Relaxed structures from a DFT study of the reaction AlH3(N(CH3)3)* → AlH3* + N(CH3)3* on Al-terminated Al3Ti(110) precovered with 10.0 Cl per nm²

They can include metastable forms and reference structures, such as a clean host or a free molecule. Learned potentials proposed many of the starting structures, and made any amorphous part.

A slab (Al66Cl14Ti18), relaxed in rev-vdW-DF2 with the first 48 atoms held:
98
Lattice="10.842 0 0 -2.7105 12.9145 0 0 0 30" pbc="T T F"
Al 1.355 2.152 6
Al 4.066 2.152 6
Al 6.776 2.152 6
Al 9.487 2.152 6
Al -1.355 6.457 6
Al 1.355 6.457 6
Al 4.066 6.457 6
Al 6.776 6.457 6
Al -1.355 10.762 6
Al 1.355 10.762 6
Al 4.066 10.762 6
Al 6.776 10.762 6
Al 0 0 7.355
Ti 2.711 0 7.355
Al 5.421 0 7.355
Ti 8.132 0 7.355
Ti 0 4.305 7.355
Al 2.71 4.305 7.355
Ti 5.421 4.305 7.355
Al 8.132 4.305 7.355
Al 0 8.61 7.355
Ti 2.711 8.61 7.355
Al 5.421 8.61 7.355
Ti 8.131 8.61 7.355
Al 1.355 2.152 8.71
Al 4.066 2.152 8.71
Al 6.776 2.152 8.71
Al 9.487 2.152 8.71
Al -1.355 6.457 8.71
Al 1.355 6.457 8.71
Al 4.066 6.457 8.71
Al 6.776 6.457 8.71
Al -1.355 10.762 8.71
Al 1.355 10.762 8.71
Al 4.066 10.762 8.71
Al 6.776 10.762 8.71
Ti 0 0 10.066
Al 2.711 0 10.066
Ti 5.421 0 10.066
Al 8.132 0 10.066
Al 0 4.305 10.066
Ti 2.71 4.305 10.066
Al 5.421 4.305 10.066
Ti 8.132 4.305 10.066
Ti 0 8.61 10.066
Al 2.711 8.61 10.066
Ti 5.421 8.61 10.066
Al 8.131 8.61 10.066
Al 6.753 2.186 11.395
Al 1.345 6.427 11.364
Al 4.073 6.432 11.378
Al 6.777 6.479 11.391
Al 6.8 10.769 11.391
Al 1.392 2.18 11.507
Al 4.077 2.173 11.451
Al 9.473 2.178 11.474
Al 9.463 6.466 11.478
Al 1.361 10.725 11.542
Al 4.081 10.739 11.55
Al -1.352 10.766 11.463
Ti 2.731 8.516 12.671
Ti 8.138 0.032 12.767
Ti 5.425 4.318 12.781
Ti 0.009 4.354 12.751
Al 8.097 4.42 12.761
Al 2.711 4.511 12.773
Al 0.029 8.424 12.753
Al 5.446 8.501 12.787
Ti 8.173 8.637 12.784
Al -2.686 12.902 12.83
Al 2.718 12.894 12.793
Ti 2.729 0.002 12.881
Al 7.061 2.236 14.008
Al 6.397 10.727 13.973
Al 3.374 2.296 14.075
Al 1.521 6.584 14.122
Al 7.022 6.576 14.066
Al -0.7 10.647 14.085
Al 4.194 6.577 14.236
Cl -0.093 2.837 14.608
Al 4.258 12.061 14.847
Al 9.256 1.045 14.864
Cl 5.25 3.244 15.144
Cl -0.377 5.746 15.111
Al 1.252 12.432 15.107
Al -1.556 7.813 15.207
Al 1.528 0.652 15.298
Cl 8.132 10.325 15.456
Cl 0.338 9.308 15.824
Cl 4.806 10.101 15.86
Cl 5.843 6.577 16.017
Cl 2.683 6.241 16.093
Cl 8.032 2.533 16.192
Cl 2.426 2.58 16.288
Cl 3.024 12.818 16.605
Cl 10.489 0.409 16.677
Cl -0.064 12.328 17.021
Cl 8.772 7.508 17.277
